Computed values

1. Y2GaAlN4 (P2/m): PBEsol a-axis lattice constant 5.425 Å, lattice parameter b 3.236 Å, lattice parameter c 5.606 Å
2. wurtzite cadmium(II) telluride, Cd$_\text{i}^{×}$ center, Cd-rich case, periodic cell with 36 atoms: PBEsol formation energy E$_{f}$ 1.3 eV
3. trigonal HfZrCN (P3m1), S$_\text{N}$ center, 1 of 9 replaced: PBEsol (remark: doubtful: it includes the strain energy of another functional's geometry) substitution energy E$_{sub}$ 1.8 eV
4. (0001)-oriented C40 tantalum disilicide surface (P6$_{2}$22), 8.8 Å thin film: PBEsol (remark: doubtful: it includes the strain energy of another functional's geometry) specific surface energy 2.6 J/m²
5. rhombohedral Sb$_{2}$Se$_{2}$Te (R$\bar{3}$m), nanosheet, 1-layer-thick film: r²SCAN+D3(BJ) EA 4.5 eV
6. trigonal barium silicide, Ba$_\text{i}^{×}$ center, 54 atoms/cell: r²SCAN+D4 density of states N(E) averaged over approximately E$_{F}$ ± 0.4 eV 0.347 states/eV per atom
7. magnesium metagermanate ilmenite, Ga$_\text{Mg}$ center, 1 of 8 replaced: PBE substitution energy E$_{sub}$ 4.2 eV
8. alpha-quartz germanium oxide, H$_\text{O}$ center, 1 of 18 replaced: PBEsol computed largest eigenvalue gap in the neighborhood of the Fermi level 2.121 eV, computed energy of the lowest unoccupied state relative to the highest occupied state 0.355 eV [experiment: undoped GeO2 (hexagonal, quartz type, P3121): band gap 6.6 eV]